rhombohedral ordered KCl0.5Br0.5 in R-3m, +2.25% biaxial strain parallel to (0001)
functional: LDA
E_strained − E_unstrained: 2.189 meV/atom
average of the two in-plane principal stresses (tension taken as positive): 0.537 GPa

Ta2N in P-31m, +2.4% uniaxial strain along [0001]
functional: PET-OMat-S (machine-learned potential)
E_strained − E_unstrained: 6.542 meV/atom
uniaxial stress (tension positive): 6.595 GPa

orthorhombic ordered In0.8Ga0.2Sb in Imm2, under uniaxial strain of +2.4% in the [001] direction
functional: r²SCAN
E_strained − E_unstrained: 2.671 meV/atom
uniaxial stress (tension positive): 1.093 GPa

alpha-titanium aluminum carbide 312, -1% biaxial strain parallel to (0001)
functional: PBEsol
E_strained − E_unstrained: 3.375 meV/atom
average of the two in-plane principal stresses (tension taken as positive): -4.331 GPa

Na3AgO in Pm-3m, -0.8% biaxial strain in the (001) plane
functional: PBEsol
E_strained − E_unstrained: 0.642 meV/atom
average of the two in-plane principal stresses (tension taken as positive): -0.572 GPa

monoclinic Al6AsP2Sb3 in Cm, under uniaxial strain of +0.8% in the [001] direction
functional: PBE+D3(BJ)
remark: doubtful: it includes the strain energy of another functional's geometry
E_strained − E_unstrained: 1.816 meV/atom

In2B2P3As in Pmm2, +1.5% biaxial strain in the (100) plane, other dimensions held
functional: PET-OMat-S (machine-learned potential)
E_strained − E_unstrained: 4.940 meV/atom
average of the two in-plane principal stresses (tension taken as positive): 2.680 GPa

monoclinic ordered GeSe0.375Te0.625 in Cm, ε_biax = +3% in the (001) plane, all other strains zero
functional: PET-OMAD-S (machine-learned potential)
E_strained − E_unstrained: 11.67 meV/atom
average of the two in-plane principal stresses (tension taken as positive): 2.339 GPa

MgSO in R3m, +1.6% biaxial strain in the (0001) plane, other dimensions held
functional: optB86b-vdW
E_strained − E_unstrained: 3.500 meV/atom
average of the two in-plane principal stresses (tension taken as positive): 2.533 GPa

monoclinic ordered In0.5Ga0.375Al0.125N in Pm, shear strain of +1.5% between the [001] and [010] directions
functional: GFN1-xTB (tight binding)
E_strained − E_unstrained: 0.307 meV/atom
σ_shear: 0.438 GPa

monoclinic ordered Sn0.25Ge0.75S0.25Se0.75 in Pm, +3.6% uniaxial deformation along [010], cell otherwise fixed
functional: LDA
E_strained − E_unstrained: 7.672 meV/atom
uniaxial stress (tension positive): 3.145 GPa

monoclinic ordered Mg0.375Zn0.625O in Pm, under uniaxial strain of +1% in the [001] direction
functional: PET-OMAD-S+D3(BJ) (machine-learned potential)
E_strained − E_unstrained: 0.344 meV/atom
uniaxial stress (tension positive): 0.990 GPa

orthorhombic ordered Sn0.5Ge0.25Si0.25 in Pmm2, +0.5% biaxial strain parallel to (001)
functional: PET-OMat-S (machine-learned potential)
E_strained − E_unstrained: 0.359 meV/atom
average of the two in-plane principal stresses (tension taken as positive): 0.398 GPa

trigonal ordered Hg0.5Zn0.5Se in P3m1, +2% uniaxial deformation along [0001], cell otherwise fixed
functional: PBEsol
E_strained − E_unstrained: 3.123 meV/atom
uniaxial stress (tension positive): 2.034 GPa

alpha-cesium tin triiodide in Pm-3m, under uniaxial strain of +1% in the [001] direction
functional: PBEsol
E_strained − E_unstrained: 0.573 meV/atom
uniaxial stress (tension positive): 0.418 GPa

monoclinic ordered Ge0.5Si0.5O2 in Cc, +1.6% biaxial strain parallel to (001)
functional: PBE
E_strained − E_unstrained: 1.456 meV/atom
average of the two in-plane principal stresses (tension taken as positive): 1.076 GPa